Calculated properties

Compound; Symmetry; Functional; Result
SnO; Pmn2₁; DFT-r2SCAN; "CBM shift per unit temperature at 300 K excluding lattice expansion -0.33 meV/K; zero-point renormalization of the conduction band minimum at fixed lattice parameters -72 meV; conduction band edge shift at 300 K (fixed lattice) -145 meV"
Ta₂Sr₆O₁₁; P1; DFT-r2SCAN; "refractive index for light polarized at θ = 85° from z and φ = −38° from x 1.891; refractive index for light polarized at θ = 78° from z and φ = 53° from x 1.908; refractive index for light polarized at θ = 13° from z and φ = −151° from x 1.912"
In₂PtBa; Cmcm; PBEsol+SOC; bulk resistivity at room temperature 30 μΩ·cm
Ag₂SrTe₂; P3̄m1; r2SCAN+SOC; "Seebeck coefficient at zero doping and 600 K with 1/τ(E) ∝ DOS(E) -973 μV K⁻¹; Seebeck coefficient at zero doping and 900 K with 1/τ(E) ∝ DOS(E) -671 μV K⁻¹"